DFT results

Compound	Symmetry	System	Method	Remark	Result
Zr₅Al₃	I4/mcm	-	RPBE//rev-vdW-DF2	not checked against measurements	harmonic free energy of formation at 200 °C -0.364 eV/atom; harmonic free energy of formation at 300 °C -0.361 eV/atom; harmonic free energy of formation at 400 °C -0.358 eV/atom
α-cristobalite SiO2(101) with 4.9 single silanols per nm²	-	gain peak (mostly the O-H stretch of weakly hydrogen-bonded OH bonded to Si; the higher in wavenumber of 2 such) in the infrared difference spectrum (after less before, reacting groups only, field normal to the surface, 20 cm-1 line width) of the step O-H* + SiMe3Cl → O-SiMe2Cl* + CH4, 1.6 nm² cell	r2SCAN+rVV10	such values missed their lab check in r2SCAN+rVV10; the product may have lower forms	harmonic wavenumber 3749 cm-1
monoclinic (P21/c) HfO₂ with Nb on 6.25% of cation sites and N on 3.12% of anion sites	-	stress-free, one quasi-random Hf30Nb2O62N2 cell	r2SCAN+rVV10	-	density 9.964 g/cm³; effective polar phonon frequency 347 cm-1
CH₃CH* → CH₃* + CH* on Ir(211)	-	-	optB88-vdW//rev-vdW-DF2	the same calculation in rev-vdW-DF2 missed its lab check	activation barrier from the adsorbed reactant 1.02 eV
slab model of the orthorhombic Pbcn ZrO₂ (101) surface (free-standing, 8 cation layers)	-	indexed on a 5.0 × 5.6 × 5.2 Å cell, bare	HSE06 on r2SCAN+rVV10 geometries	not checked against measurements	energy of the crystal that it was cut from relative to the bulk monoclinic (P21/c) phase 112.1 meV per cation
LiIrB	Fddd	r2SCAN structure, axes a < b < c	r2SCAN + Boltzmann transport with a constant mean free path	this method missed its lab check; the bands' parts of the mean Hall coefficient nearly cancel, so unequal scattering could change even its sign	apparent carrier density from the size of the mean Hall coefficient at 295 K 1.54 ×10²² cm⁻³; Hall mobility at 295 K per nm of mean free path 0.732 cm²/(V s)
the reaction SiBrCl* → SiCl* + Br* on Si-terminated TiSi(210) (axes b < c < a)	-	-	RPBE//rev-vdW-DF2	-	activation barrier from the adsorbed reactant 0.15 eV
Si₂CN₄	Aea2	Asᵢ	r2SCAN with HSE06 band edges	a lower state may be missing; such peaks were too low in GaN	emission peak if radiative (hole capture at charge -1) 1.85 eV
wurtzite AlN	P63mc	Cr on Al's site, in its lowest form at each charge	HSE06 hybrid DFT	not checked against measurements	transition level above valence band (+1/0) 2.49 eV; pressure coefficient of the transition level's height above the valence band (+1/0) 13 meV/GPa; pressure coefficient of the transition level's depth below the conduction band (+1/0) 30 meV/GPa
gaseous SOBr2	-	name: thionyl bromide	r2SCAN-D4//ωB97X-D3(BJ)	not checked against measurements	vertical ionization energy 10.34 eV; adiabatic ionization energy 10.09 eV; vertical electron affinity 1.15 eV; adiabatic electron affinity 2.81 eV; anion vertical detachment energy 4.12 eV
gas-phase reaction of Ru(CO)₃ with CH₃OH giving the oxidative-addition product RuH(CH₃O)(CO)₃	-	-	ωB97X-D3(BJ)	-	reaction entropy at 298 K and 1 bar -164.6 J/(mol K); zero-point contribution to the reaction enthalpy -0.9 kJ/mol
an interstitial O2 molecule in amorphous In-Ga-Zn oxide (In:Ga:Zn = 2:1:2)	-	at a site beside a void where it rests at charge 0 as a triplet O2 molecule, with O bonded to Zn at 2.35 Å, and O bonded to In at 2.56 Å, Fermi level at the conduction band minimum, against O2 gas	HISS	a learned potential made the glass; not checked against measurements, and a related check on crystals missed; without dispersion; one site in one model	formation energy (charge 0) 1.31 eV; formation energy (charge -1) 0.34 eV; formation energy (charge -2) -0.49 eV
InGaZnO₄ in the amorphous state	-	O atom (bonded to 2 In, 1 Ga and 1 Zn; 3.81 Å from the defect) at interstitial H (charge -1; as H on metal; nearest metals Zn at 1.6 Å, Zn at 1.7 Å, In at 3.2 Å, In at 3.2 Å and Ga at 3.3 Å)	HSE06 on r2SCAN geometries	such values missed their lab check; a learned potential made the glass; usually not the lowest form at this charge	quadrupole coupling C_Q of ¹⁷O 2.61 MHz
β-Si3N4(0001) with 6.0 NH2 and 6.0 NH per nm²	-	etch step (*N)2(*NH)SiF + H2O(g) → (*N)2SiF(OH)···*NH2 (H2O adding across the Si-N back bond (to *NH); biaxially strained by -4%), 1.38 nm² cell	HSE06-D3(BJ)//r2SCAN+rVV10 with a CCSD(T) cluster correction	not checked against measurements	adsorption energy before reaction (negative if bound) -0.41 eV; reaction energy (from the separated reactants to the product) 0.79 eV
F atom elimination from CHF₂I upon gas-phase electron capture to leave the CHFI⁻ anion	-	-	PBE0-D3(BJ)//ωB97X-D3(BJ)	not checked against measurements	thermochemical threshold energy at 0 K 3.45 eV
aqueous species Cr(C₂H₃N₃)(H₂O)₅³⁺	-	octahedral, quartet, ligand bound by 1 ring N, protonated at ring N; ligand, in any protonation state: 1,2,4-triazole	B3LYP-D4/C-PCM with 12 explicit outer waters	-	mean bond length from Cr to the ligand's ring N 2.050 Å; mean bond length from Cr to water 1.995 Å; number of hydrogen bonds donated to the outer waters 10; number of hydrogen bonds accepted from the outer waters 1
α-PbO₂-type polymorph of TiO₂ with 1 substitutional Ba (Ti site) and 1 O vacancy per 12 TiO₂ units	-	lowest arrangement found, stress-free	HSE06 on r2SCAN+rVV10 geometries	the same calculation in r2SCAN+rVV10 missed its lab check; the rutile cell is probably only metastable; the rutile cell is partly reconstructed; the rutile cell can't hold a distortion that may lower it; the α-PbO2-type cell is probably only metastable; the α-PbO2-type cell is partly reconstructed; these methods wrongly put other TiO2 phases below rutile; the α-PbO2-type cell's phonons weren't tested	energy relative to the rutile phase -88.8 meV per formula unit
gaseous CH4	-	-	PBE0-D3(BJ)	-	C-H distance 1.09 Å
single gas-phase pair of neutral H and Hf atoms	-	lowest electronic state found, relative to the separate atoms	scalar-relativistic CCSD(T)	not checked against measurements; lacks spin-orbit coupling, which matters here	interaction energy (0.45 Å apart) 170.5 eV; interaction energy (0.5 Å apart) 125.6 eV; interaction energy (0.6 Å apart) 70.52 eV; interaction energy (0.7 Å apart) 41.11 eV; interaction energy (0.8 Å apart) 24.56 eV; interaction energy (0.9 Å apart) 14.70 eV
diamond cubic Si	Fd-3m	N on Si's site next to Sn on Si's site, charge 0, spin 1/2, about C3v symmetry, nucleus: Sn with 3 Si at 2.54 Å and 1 N at 2.84 Å, part of the defect and with the most spin	DD-PBE0 on HSE06 geometries	-	net spin on the atom (in its Voronoi cell) 0.312 electrons
ligand-to-surface H transfer converting Ta(CH₃CH(CH₂)CH₃)I4* to Ta(CH₃C(CH₂)CH₃)I4* + H* on Al₃Ta(110) (Al-terminated)	-	-	harmonic transition-state theory on optB88-vdW//rev-vdW-DF2	the same calculation in rev-vdW-DF2 missed its lab check on barriers	log10 of the forward rate constant in s⁻¹ (200 °C) 1.6; log10 of the forward rate constant in s⁻¹ (300 °C) 3.6; log10 of the forward rate constant in s⁻¹ (400 °C) 5.1; log10 of the backward rate constant in s⁻¹ (300 °C, per site at unit coverages) 8.8
4H-SiC	P63mc	B on C's site next to interstitial O, 4H polytype, charge +1, on the C site with 4 Si at 1.89 Å, atom: O with 1 B at 1.38 Å and 2 Si at 1.75 to 1.76 Å, part of the defect	r2SCAN meta-GGA	-	Bader charge of O (ground state) -1.74 e
Al-terminated γ-TiAl(110) with one Al atom replaced by P at a depth of 5.5 Å	-	indices of the four-atom cell	RPBE on rescaled rev-vdW-DF2 geometries	the same calculation in rev-vdW-DF2 missed its lab check on pure metals	substitution energy (P taken from gaseous PH3 minus 3/2 H2, Al returned to solid Al) -0.17 eV
2H-MoTe2	P63/mmc	In on Mo's site	HSE06 hybrid DFT	not checked against measurements	zero phonon line (electron capture at charge 0) 0.72 eV; relaxation energy (electron capture at charge 0) 0.10 eV; mean phonon energy (electron capture at charge 0) 15 meV; lower bound on the Huang Rhys factor (electron capture at charge 0) 6.5; classical barrier to nonradiative capture (electron capture at charge 0) 0.96 eV; emission peak if radiative (electron capture at charge 0) 0.62 eV